We ran PBEsol on Y-substituted AlN in the layered hexagonal phase, kept flat, with Y at 16.7% cation-site occupancy (clamped to the wurtzite phase's (0001) plane at -3% biaxial strain, one quasi-random Al40Y8N48 cell) (remark: not checked against measurements) and found that its energy relative to the wurtzite film is 539.9 meV per formula unit.
We ran HSE06 on a Si dangling bond (backed by two N and one O) with added H near the interface of Si2N2O on Si(001) (3.5 Å into the amorphous Si2N2O from interface 1) (remark: one site in one model; a lower structure may be missing; not checked against measurements) and found that its binding energy (positive if bound) relative to interstitial H 4.5 Å into the amorphous Si2N2O (Fermi level at the VBM of Si) is 0.48 eV, its binding energy (positive if bound) relative to interstitial H 4.5 Å into the amorphous Si2N2O (Fermi level at mid-gap of Si) is 1.04 eV and its binding energy (positive if bound) relative to interstitial H 4.5 Å into the amorphous Si2N2O (Fermi level at the CBM of Si) is 1.60 eV.
We ran r²SCAN on Cr_B in c-BN (charge +1, 2 unpaired electrons) and found that its diagonal element of the isotropic on-site force-constant matrix of Cr is 38.1 eV/Å².
We ran PW6B95-D3(BJ)//ωB97X-D3(BJ) on the gas-phase reaction HfCp2Cl2 + Si(O)(OSiH3)2 → Hf(OSi(OSiH3)2(cyclo[CHCHCHCHCH]))CpCl2 (second reactant: a molecular model of a silanone, which is an Si=O; surface modeled: silica) (remark: not checked against measurements) and found that its heat of reaction ΔH at 298 K is -232.7 kJ/mol.
When a nearest-neighbor N_C–N_i pair in 4H-SiC (4H polytype, charge 0, on the C site with 4 Si at 1.88 to 1.90 Å, atom: Si with 1 N at 1.69 Å and 3 C at 1.85 to 1.88 Å, 1.7 Å from the defect) is calculated with r²SCAN, the Si Bader charge q (ground state) is 2.83 e and the Si Bader charge variation ΔQ with respect to the perfect lattice is 0.10 e.
We ran transition-state theory on rev-vdW-DF2//r2SCAN+rVV10 on the reaction Hf(NEtMe)4 → Hf(NEtMe)3* + NEtMe* (Hf(NEtMe)4 = tetrakis(ethylmethylamido)hafnium) on clean Mo(110) surface (1.12 nm² cell, gas at 10 Pa) (remark: this method missed its lab check on sticking probabilities; an unconfirmed saddle; crowded by its periodic images; with estimated vibrations) and found that its decadic logarithm of the rate coefficient in s⁻¹ for reaction out of the adsorbed state at 250 °C is 8.5.
When a cluster of 5 Ni atoms on a WS2 monolayer (lowest flat-lying form) is calculated with r2SCAN+rVV10, the min. d(Ni–Ni), intracluster is 3.00 Å, the minimum distance to surface S atoms is 2.06 Å, the total Bader charge of the cluster is 1.58 e, the total Hirshfeld spin moment of the cluster is 0.0 μB and the cluster–support adhesion energy, E_adh (gas-phase cluster fixed in the adsorbed geometry as reference, positive for binding) is 10.40 eV.
We ran r²SCAN on a nearest-neighbor C_N–P_Si pair in β-Si3N4 (charge +1, Cs symmetry, atom: the defect's C, with 1 P and 2 Si as neighbours) and found that its on-site force constant along the stiffest axis (all other atoms fixed) is 36.6 eV/Å², its on-site IFC (intermediate axis, other atoms fixed) is 33.1 eV/Å² and its on-site IFC (softest axis, other atoms fixed) is 8.75 eV/Å².
When a nearest-neighbor In_C–Va_C pair in diamond (C) (in the lowest form on its migration path) is calculated with r²SCAN (remark: this method missed its lab check), the min eig(P_ij), elastic dipole tensor, q = +1, E_F − E_VBM = 0 (positive for expansion) is 2.8 eV, the median eigenvalue of P_ij for q = +1 and E_F = E_v (positive = lattice expansion) is 37.9 eV and the largest principal elastic dipole component, q = +1, Fermi level referenced to and set at the VBM (positive sign for lattice dilation) is 37.9 eV.
We ran B3LYP-D4/C-PCM on the first transition state in the aqueous cleavage of the Si-Si bond of Si(SiH3)(OH)2-SiH3 (a cluster model of silicon) by HF with HCl (3 further explicit waters, etchant at 1 mol/L, its parts already together, associative path; at this point: Si-F forms and H transfer) and found that its internuclear distance of the scissile Si–Si bond to the leaving group is 2.387 Å, its magnitude of the imaginary wavenumber is 142 cm-1, its Si-F distance (forming bond) is 2.116 Å and its angle between the forming bond and the leaving-group bond is 178 deg.
When the band of the Mo-Cl stretch of Cl bonded to Mo (mixed with the skeletal bend at Mo bonded to Cl, two O and Si; one mode per cell) at the reacting site after the step Si-H* + MoO2Cl2 → Si-MoO2Cl* + HCl on fully H-covered Si(111) surface (one terminal H per first-layer Si) (1.2 nm² cell) is calculated with r2SCAN+rVV10 (remark: the product may have lower forms), the d_avg of the bonds involved in the stretching mode is 2.257 Å, the Cartesian IFC between the bonded atoms in the bond direction is 16.2 eV/Å² and the participation of the named motion in the band is 77 %.
When the C2HF3 + F⁺ + 2e⁻ channel in the electron ionization of gas-phase CHF2CF2 (parent molecule: 1,1,2,2-tetrafluoroethyl radical) is calculated with B2GP-PLYP-D3(BJ)//ωB97X-D3(BJ) (remark: not checked against measurements), the thermochemical threshold at 0 K is 19.89 eV.